compound	symmetry	functional	result
Ca2AlRhO5	No. 36	r²SCAN	Kurtz–Perry effective second-harmonic generation coefficient d_KP 2.55 pm/V; largest nonlinear optical coefficient d with fundamental and second harmonic polarised in the same direction 4.13 pm/V; nonlinear optical Miller delta δ_M 0.050 pm/V
MgZnS2	No. 115	r²SCAN	Kurtz–Perry effective second-harmonic generation coefficient d_KP 3.49 pm/V; largest nonlinear optical coefficient d with fundamental and second harmonic polarised in the same direction 4.77 pm/V; nonlinear optical Miller delta δ_M 0.079 pm/V
CsNbB2O6	No. 31	r²SCAN	Kurtz–Perry effective second-harmonic generation coefficient d_KP 0.56 pm/V; largest nonlinear optical coefficient d with fundamental and second harmonic polarised in the same direction 1.31 pm/V; nonlinear optical Miller delta δ_M 0.050 pm/V
Nd3CuGeS7	No. 173	r²SCAN	Kurtz–Perry effective second-harmonic generation coefficient d_KP 3.68 pm/V; largest nonlinear optical coefficient d with fundamental and second harmonic polarised in the same direction 4.29 pm/V; nonlinear optical Miller delta δ_M 0.017 pm/V
strontium zincate	No. 33	r²SCAN	Kurtz–Perry effective second-harmonic generation coefficient d_KP 1.60 pm/V; largest nonlinear optical coefficient d with fundamental and second harmonic polarised in the same direction 2.13 pm/V; nonlinear optical Miller delta δ_M 0.091 pm/V
Tb3GaO6	No. 36	r²SCAN	Kurtz–Perry effective second-harmonic generation coefficient d_KP 1.08 pm/V; largest nonlinear optical coefficient d with fundamental and second harmonic polarised in the same direction 1.87 pm/V; nonlinear optical Miller delta δ_M 0.044 pm/V
Ga2TeSe2	Cc	r²SCAN	Kurtz–Perry effective second-harmonic generation coefficient d_KP 25.7 pm/V; largest nonlinear optical coefficient d with fundamental and second harmonic polarised in the same direction 49.6 pm/V; nonlinear optical Miller delta δ_M 0.098 pm/V
tellurium(IV) oxide	No. 46	r²SCAN	Kurtz–Perry effective second-harmonic generation coefficient d_KP 5.56 pm/V; largest nonlinear optical coefficient d with fundamental and second harmonic polarised in the same direction 10.0 pm/V; nonlinear optical Miller delta δ_M 0.133 pm/V
barium tantalum gallium silicate	No. 150	r²SCAN	Kurtz–Perry effective second-harmonic generation coefficient d_KP 0.76 pm/V; largest nonlinear optical coefficient d with fundamental and second harmonic polarised in the same direction 1.09 pm/V; nonlinear optical Miller delta δ_M 0.061 pm/V
As2O3	P21	r²SCAN	Kurtz–Perry effective second-harmonic generation coefficient d_KP 0.43 pm/V; largest nonlinear optical coefficient d with fundamental and second harmonic polarised in the same direction 0.81 pm/V; nonlinear optical Miller delta δ_M 0.022 pm/V
NH4NaSO4·2H2O	P212121	r²SCAN	Kurtz–Perry effective second-harmonic generation coefficient d_KP 0.12 pm/V; largest nonlinear optical coefficient d with fundamental and second harmonic polarised in the same direction 0.16 pm/V; nonlinear optical Miller delta δ_M 0.077 pm/V
wurtz-stannite Li2CdSiS4	-	r²SCAN	Kurtz–Perry effective second-harmonic generation coefficient d_KP 3.76 pm/V; largest nonlinear optical coefficient d with fundamental and second harmonic polarised in the same direction 7.11 pm/V; nonlinear optical Miller delta δ_M 0.100 pm/V
Sr3Mo2N6	Imm2	r²SCAN	Kurtz–Perry effective second-harmonic generation coefficient d_KP 23.2 pm/V; largest nonlinear optical coefficient d with fundamental and second harmonic polarised in the same direction 40.7 pm/V; nonlinear optical Miller delta δ_M 0.148 pm/V
SrAs2O4	C2	r²SCAN	Kurtz–Perry effective second-harmonic generation coefficient d_KP 0.46 pm/V; largest nonlinear optical coefficient d with fundamental and second harmonic polarised in the same direction 1.04 pm/V; nonlinear optical Miller delta δ_M 0.045 pm/V
zinc diazide	No. 5	r²SCAN	Kurtz–Perry effective second-harmonic generation coefficient d_KP 0.86 pm/V; largest nonlinear optical coefficient d with fundamental and second harmonic polarised in the same direction 1.45 pm/V; nonlinear optical Miller delta δ_M 0.120 pm/V
Mg2ZnSe2S	No. 36	r²SCAN	Kurtz–Perry effective second-harmonic generation coefficient d_KP 2.37 pm/V; largest nonlinear optical coefficient d with fundamental and second harmonic polarised in the same direction 4.31 pm/V; nonlinear optical Miller delta δ_M 0.050 pm/V
PtSiS	Pca21	r²SCAN	Kurtz–Perry effective second-harmonic generation coefficient d_KP 3.04 pm/V; largest nonlinear optical coefficient d with fundamental and second harmonic polarised in the same direction 7.03 pm/V; nonlinear optical Miller delta δ_M 0.002 pm/V
Zn2AsPO7	No. 8	r²SCAN	Kurtz–Perry effective second-harmonic generation coefficient d_KP 0.88 pm/V; largest nonlinear optical coefficient d with fundamental and second harmonic polarised in the same direction 1.33 pm/V; nonlinear optical Miller delta δ_M 0.079 pm/V
CuAuIn2S4	No. 42	r²SCAN	Kurtz–Perry effective second-harmonic generation coefficient d_KP 28.6 pm/V; largest nonlinear optical coefficient d with fundamental and second harmonic polarised in the same direction 41.7 pm/V; nonlinear optical Miller delta δ_M 0.100 pm/V
SrAl2Te4	No. 97	r2SCAN+rVV10	Kurtz–Perry effective second-harmonic generation coefficient d_KP 0.00 pm/V; largest nonlinear optical coefficient d with fundamental and second harmonic polarised in the same direction 0.00 pm/V
CaAl2SiO6	No. 5	r²SCAN	Kurtz–Perry effective second-harmonic generation coefficient d_KP 0.27 pm/V; largest nonlinear optical coefficient d with fundamental and second harmonic polarised in the same direction 0.49 pm/V; nonlinear optical Miller delta δ_M 0.034 pm/V
MgCd4S5	R3m	r²SCAN	Kurtz–Perry effective second-harmonic generation coefficient d_KP 9.29 pm/V; largest nonlinear optical coefficient d with fundamental and second harmonic polarised in the same direction 12.9 pm/V; nonlinear optical Miller delta δ_M 0.137 pm/V
BiMgO3	No. 146	r²SCAN	Kurtz–Perry effective second-harmonic generation coefficient d_KP 9.98 pm/V; largest nonlinear optical coefficient d with fundamental and second harmonic polarised in the same direction 14.5 pm/V; nonlinear optical Miller delta δ_M 0.147 pm/V
BaAg2SiSe3S	P1	r²SCAN	Kurtz–Perry effective second-harmonic generation coefficient d_KP 7.03 pm/V; largest nonlinear optical coefficient d with fundamental and second harmonic polarised in the same direction 12.1 pm/V; nonlinear optical Miller delta δ_M 0.045 pm/V
MgZn2O3	Imm2	r²SCAN	Kurtz–Perry effective second-harmonic generation coefficient d_KP 4.58 pm/V; largest nonlinear optical coefficient d with fundamental and second harmonic polarised in the same direction 6.58 pm/V; nonlinear optical Miller delta δ_M 0.234 pm/V
ZnGe(SO4)3	No. 161	r²SCAN	Kurtz–Perry effective second-harmonic generation coefficient d_KP 0.67 pm/V; largest nonlinear optical coefficient d with fundamental and second harmonic polarised in the same direction 0.84 pm/V; nonlinear optical Miller delta δ_M 0.144 pm/V
In3SiF7	No. 8	r²SCAN	Kurtz–Perry effective second-harmonic generation coefficient d_KP 8.17 pm/V; largest nonlinear optical coefficient d with fundamental and second harmonic polarised in the same direction 13.3 pm/V; nonlinear optical Miller delta δ_M 0.350 pm/V
CdZnTe2	No. 156	r²SCAN	Kurtz–Perry effective second-harmonic generation coefficient d_KP 34.1 pm/V; largest nonlinear optical coefficient d with fundamental and second harmonic polarised in the same direction 78.2 pm/V; nonlinear optical Miller delta δ_M 0.123 pm/V
Cu2MgSiSe4	Pmn21	r²SCAN	Kurtz–Perry effective second-harmonic generation coefficient d_KP 6.90 pm/V; largest nonlinear optical coefficient d with fundamental and second harmonic polarised in the same direction 15.3 pm/V; nonlinear optical Miller delta δ_M 0.031 pm/V
MgGa2Te4	No. 82	r²SCAN	Kurtz–Perry effective second-harmonic generation coefficient d_KP 61.1 pm/V; largest nonlinear optical coefficient d with fundamental and second harmonic polarised in the same direction 83.5 pm/V; nonlinear optical Miller delta δ_M 0.200 pm/V
Ca2ZrSnO6	No. 146	r²SCAN	Kurtz–Perry effective second-harmonic generation coefficient d_KP 1.28 pm/V; largest nonlinear optical coefficient d with fundamental and second harmonic polarised in the same direction 2.39 pm/V; nonlinear optical Miller delta δ_M 0.049 pm/V
Sr2SiSe4	Ama2	r²SCAN	Kurtz–Perry effective second-harmonic generation coefficient d_KP 10.4 pm/V; largest nonlinear optical coefficient d with fundamental and second harmonic polarised in the same direction 15.6 pm/V; nonlinear optical Miller delta δ_M 0.152 pm/V